Simulation summary

At the DFT (LDA) level, triclinic MgCdAg2Sc2Te6 in P1, #1 (remark: doubtful: it includes the strain energy of another functional's geometry) shows a mixing enthalpy with respect to Cm MgAgScTe3 and Cm CdAgScTe3 of 0.283 meV atom⁻¹.